Calculated properties

HfO2(-111) (monoclinic, hydroxylated, 2.3 terminal OH nm⁻² + 2.3 bridging OH nm⁻²), O atom (in HOZn; bonded to H and Zn, and to Hf of the surface) of the adsorbed product of the step O-ZnEt* + H2O → O-Zn(OH)* + C2H6 (earlier: ZnEt2 binds at O-H and loses Et as C2H6), coverage 0.76 per nm² by r2SCAN on r2SCAN+rVV10 geometries (remark: the product may have lower forms) → Bader charge of O (ground state) -1.28 e, Bader charge of O (with the core hole, counting its charge) -0.84 e, adsorbate's gain of Bader electrons with the core hole (which overstates the charge transfer) 0.29